{"compound": "Co3 Ni1", "space_group": "Pm3̄m, #221", "system": "under 4.5 GPa pressure", "method": "HISS", "electronic density of states near the Fermi level (within about 0.2 eV) [states/eV per atom]": 0.362, "electron spin polarization in an energy window around EF [%]": -36.48, "largest on-site spin moment [μB]": 2.185}